First-principles data

Q: What does HISS give for substitutional Mo on an Al site near the amorphous Al₂O₃/amorphous InGaZnO₄ interface (at a depth of 0.6 Å in amorphous Al₂O₃ from interface 2, 4-fold coordinated by O) (remark: one site in one model; includes a wider rearrangement of the stack; not converged with the cell's size; the same calculation in HSE06 missed its lab check)?
A: The +2/+1 CTL referenced to the VBM of amorphous InGaZnO₄ is 3.30 eV.

Q: What does r²SCAN give for Zn on Si's site near the interface of amorphous SiO2 on amorphous InGaZnO4 (model 2) (1.9 Å into the amorphous SiO2 from interface 2, at a site bonded to 4 O) (remark: one site in one model; a metastable level in HSE06; includes a wider rearrangement of the stack; involves a charge at which the stack's own anions bond to each other; the same calculation in HSE06 missed its lab check)?
A: The 0/-1 CTL referenced to the VBM of amorphous InGaZnO₄ is 0.76 eV.

Task: estimate the HSE06 result for substitutional C on an O site near the amorphous HfO₂/amorphous InGaZnO₄ interface (z = 0.9 Å into amorphous InGaZnO₄, with z = 0 at interface 1) (remark: one site in one model; one charge is only metastable; the glass itself may hold the carrier; includes a wider rearrangement of the stack; this method missed its lab check).
Answer: +4/+2 CTL referenced to the VBM of amorphous InGaZnO₄ 3.39 eV and +1/0 CTL referenced to the VBM of amorphous InGaZnO₄ 3.03 eV